{"formula": "bixbyite indium sesquioxide", "case": "defect pair of Zn substituting for In and Ga substituting for In, charge 0, spin 1/2, on the In site with 6 O at a mean 2.18 Å and the In site with 6 O at a mean 2.19 Å, about C1 symmetry, nucleus: In with 6 O at 2.13 to 2.27 Å, 4.83 Å from the atom with the most spin", "xc": "DD-PBE0 on HSE06 geometries", "remark": "a lower, rearranged state exists", "∫(ρ↑ − ρ↓) dV over the atom's Voronoi cell [electrons]": 0.000}
{"formula": "diamond-cubic germanium", "sg": "#227", "case": "defect pair of interstitial H and a substitutional C dopant, at the measured lattice, charge 0, spin 1/2, about C3v symmetry, nucleus: Ge with 4 Ge at 2.44 to 2.45 Å, 7.74 Å from the atom with the most spin, mean of 3 alike", "xc": "DD-PBE0 on HSE06 geometries", "∫(ρ↑ − ρ↓) dV over the atom's Voronoi cell [electrons]": 0.010}
{"formula": "HfZrO4 (hafnium zirconate)", "sg": "#7", "case": "defect pair of Ta substituting for Hf and Ga substituting for Hf, polar orthorhombic phase, Hf and Zr in alternate (001) planes, charge -1, spin 1/2, about C1 symmetry, nucleus: Zr with 7 O at 2.08 to 2.29 Å, 3.39 Å from the atom with the most spin", "xc": "HSE06 hybrid DFT", "∫(ρ↑ − ρ↓) dV over the atom's Voronoi cell [electrons]": 0.011, "site-projected net spin of s character (PAW sphere) [electrons]": 0.002, "integrated d spin density inside the atomic PAW sphere [electrons]": 0.009}
{"formula": "monoclinic hafnium dioxide", "sg": "#14", "case": "defect pair of an O vacancy and Sc substituting for Hf, charge 0, spin 1/2, on the O site with 3 Hf at a mean 2.08 Å, about C1 symmetry, nucleus: Hf with 7 O at 2.05 to 2.25 Å, 3.38 Å from the atom with the most spin", "xc": "PBEsol on HSE06 geometries", "∫(ρ↑ − ρ↓) dV over the atom's Voronoi cell [electrons]": 0.007}